Computed values

- the reaction SiH2I2* → SiH2I* + I* on Si-terminated CoSi2(111) precovered with 5.4 Co per nm², 1.12 nm² cell: rev-vdW-DF2 (remark: this method missed its lab check on clean surfaces' barriers; the saddle has no imaginary mode on a rigid slab; the barrier may be too low, as DFT didn't follow the whole path; an earlier saddle may be higher) E_a of the reverse step, with the products adsorbed apart as the reference 1.55 eV, transition-state energy referenced to the vapour-phase reactant -2.70 eV